| Formula | Symmetry | Functional | Result |
|---|---|---|---|
| Fr2TeO2F4 | C2/m | r2SCAN | elastic constant (C44) 10.4 GPa; elastic constant (C55) 10.2 GPa; elastic constant (C66) 12.8 GPa; elastic constant (C15) -1.8 GPa; elastic constant (C25) 5.8 GPa; elastic constant (C35) 1.0 GPa |
| Co6OF11 | Cm | r2SCAN+U | elastic constant (C44) 22.7 GPa; elastic constant (C55) 58.6 GPa; elastic constant (C66) 21.9 GPa; elastic constant (C15) -4.7 GPa; elastic constant (C25) 30.6 GPa; elastic constant (C35) -3.9 GPa |
| TiMnRu2 | P4/mmm | r2SCAN | elastic constant (C11) 380 GPa; elastic constant (C12) 120 GPa; elastic constant (C13) 151 GPa; elastic constant (C33) 355 GPa; elastic constant (C44) 127 GPa; elastic constant (C66) 98.4 GPa |
| Y4BiAsTe2 | P2/m | r2SCAN+rVV10 | elastic constant (C44) 58.3 GPa; elastic constant (C55) 55.6 GPa; elastic constant (C66) 42.4 GPa; elastic constant (C15) -21.2 GPa; elastic constant (C25) 20.9 GPa; elastic constant (C35) -1.2 GPa |
| LaAgZn | Imm2 | r2SCAN | elastic constant (C11) 113 GPa; elastic constant (C12) 41.0 GPa; elastic constant (C13) 53.9 GPa; elastic constant (C22) 72.6 GPa; elastic constant (C23) 49.5 GPa; elastic constant (C33) 79.4 GPa |
| Li6TlIrO6 | R-3m | r2SCAN | elastic constant (C11) 167 GPa; elastic constant (C12) 76.7 GPa; elastic constant (C13) 58.1 GPa; elastic constant (C33) 211 GPa; elastic constant (C44) 58.4 GPa; elastic constant (C14) 9.6 GPa |
| Sn4SbTe3 | I4/mmm | r2SCAN+rVV10 | elastic constant (C11) 117 GPa; elastic constant (C12) 26.8 GPa; elastic constant (C13) 11.9 GPa; elastic constant (C33) 109 GPa; elastic constant (C44) 14.7 GPa; elastic constant (C66) 14.3 GPa |
| MnRuRhZn | F-43m | r2SCAN | elastic constant (C11) 280 GPa; elastic constant (C12) 159 GPa; elastic constant (C44) 139 GPa |
| Sb2F7 | P21/m | r2SCAN+rVV10 | elastic constant (C44) 16.8 GPa; elastic constant (C55) 8.0 GPa; elastic constant (C66) 8.5 GPa; elastic constant (C15) 0.2 GPa; elastic constant (C25) 1.3 GPa; elastic constant (C35) 1.1 GPa |
| C22H28K2O14 | P-1 | r2SCAN+rVV10 | elastic constant (C11) 21.2 GPa; elastic constant (C12) 19.7 GPa; elastic constant (C13) 17.8 GPa; elastic constant (C22) 46.8 GPa; elastic constant (C23) 15.8 GPa; elastic constant (C33) 53.1 GPa |
| TaW3 | Cm | r2SCAN | elastic constant (C11) 454 GPa; elastic constant (C12) 223 GPa; elastic constant (C13) 188 GPa; elastic constant (C22) 460 GPa; elastic constant (C23) 191 GPa; elastic constant (C33) 491 GPa |
| K2PbBe2F8 | R-3m | r2SCAN | elastic constant (C11) 75.1 GPa; elastic constant (C12) 39.8 GPa; elastic constant (C13) 30.7 GPa; elastic constant (C33) 94.0 GPa; elastic constant (C44) 24.1 GPa; elastic constant (C14) -1.5 GPa |
| Fe2Pd8Sb | C2/m | r2SCAN | elastic constant (C44) 63.5 GPa; elastic constant (C55) 29.7 GPa; elastic constant (C66) 65.9 GPa; elastic constant (C15) -19.6 GPa; elastic constant (C25) 3.1 GPa; elastic constant (C35) 11.4 GPa |
| Ti2NiAl | I4/mmm | r2SCAN | elastic constant (C11) 206 GPa; elastic constant (C12) 105 GPa; elastic constant (C13) 108 GPa; elastic constant (C33) 172 GPa; elastic constant (C44) 108 GPa; elastic constant (C66) 61.1 GPa |
| Sc2TiPt2In3 | Amm2 | r2SCAN | elastic constant (C11) 146 GPa; elastic constant (C12) 82.9 GPa; elastic constant (C13) 72.4 GPa; elastic constant (C22) 184 GPa; elastic constant (C23) 88.3 GPa; elastic constant (C33) 203 GPa |
| Nb2PtSe4S2 | C2/m | r2SCAN+rVV10 | elastic constant (C44) 22.3 GPa; elastic constant (C55) 15.9 GPa; elastic constant (C66) 12.2 GPa; elastic constant (C15) 5.0 GPa; elastic constant (C25) 2.3 GPa; elastic constant (C35) 12.9 GPa |